Simulation summary

crystal & symmetry & case & theory & remark & result \\
\hline
hexagonal BN & - & vacancy–vacancy defect pair (Vac_B–Vac_N), at the measured lattice, charge 0, atom: B with 3 N at 1.45 to 1.54 Å, 2.1 Å from the defect & r2SCAN ΔSCF & such values missed their lab check, which had only other elements & B 1s core-level shift relative to the perfect crystal 0.85 eV; initial-state contribution to the B 1s core-level shift relative to the perfect crystal 1.16 eV; screening contribution to the B 1s binding-energy shift with respect to the pristine crystal -0.31 eV \\
Bi2Ir2O7 & Fd-3m & r2SCAN structure & LAK + Boltzmann transport with a constant relaxation time & the same calculation in r2SCAN missed its lab check on Hall coefficients for a constant mean free path & weak-field ordinary Hall coefficient at 295 K 3.29 ×10⁻¹⁰ m³/C \\